Simulation summary

| compound | system | functional | remark | result |
|---|---|---|---|---|
| gaseous As(OMe) | name: methoxoarsenic | ωB97M-V//ωB97X-D3(BJ) | - | change in the cation's energy on relaxing from the neutral's geometry -0.27 eV; change in the anion's energy on relaxing from the neutral's geometry -0.10 eV |
| gaseous ScCl2I | name: dichloroiodoscandium | ωB97M-V//ωB97X-D3(BJ) | - | change in the cation's energy on relaxing from the neutral's geometry -0.41 eV; change in the anion's energy on relaxing from the neutral's geometry -0.31 eV |
| gaseous PtO(OH) | name: hydroxooxoplatinum | ωB97M-V//ωB97X-D3(BJ) | spin-contaminated | change in the cation's energy on relaxing from the neutral's geometry -0.21 eV |
| gaseous H2O2 | name: hydrogen peroxide | ωB97M-V//ωB97X-D3(BJ) | - | change in the cation's energy on relaxing from the neutral's geometry -1.12 eV |
| gaseous HfF4 | name: hafnium tetrafluoride | ωB97M-V//ωB97X-D3(BJ) | - | change in the cation's energy on relaxing from the neutral's geometry -1.03 eV |
| gaseous InMe(NEt2) | name: (diethylamido)(methyl)indium | ωB97M-V//ωB97X-D3(BJ) | - | change in the cation's energy on relaxing from the neutral's geometry -1.43 eV; change in the anion's energy on relaxing from the neutral's geometry -0.45 eV |
| gaseous B(NMe2)2 | name: bis(dimethylamido)boron | ωB97M-V//ωB97X-D3(BJ) | - | change in the cation's energy on relaxing from the neutral's geometry -1.64 eV |
| gaseous ZrCl3(NC4H8) | name: trichloro(pyrrolidino)zirconium | ωB97M-V//ωB97X-D3(BJ) | - | change in the cation's energy on relaxing from the neutral's geometry -0.79 eV; change in the anion's energy on relaxing from the neutral's geometry -0.55 eV |
| gaseous Ga(OEt) | name: ethoxogallium | ωB97M-V//ωB97X-D3(BJ) | - | change in the cation's energy on relaxing from the neutral's geometry -0.30 eV |
| gaseous Mo(NtBu)H | name: (tert-butylimido)hydridomolybdenum | ωB97M-V//ωB97X-D3(BJ) | - | change in the cation's energy on relaxing from the neutral's geometry -0.95 eV |
| gaseous MgCl(NCO) | name: chloro(isocyanato)magnesium | ωB97M-V//ωB97X-D3(BJ) | - | change in the cation's energy on relaxing from the neutral's geometry -0.24 eV; change in the anion's energy on relaxing from the neutral's geometry -0.59 eV |
| gaseous AlMe2(NHtBu) | name: (tert-butylamido)dimethylaluminium | ωB97M-V//ωB97X-D3(BJ) | - | change in the cation's energy on relaxing from the neutral's geometry -0.55 eV |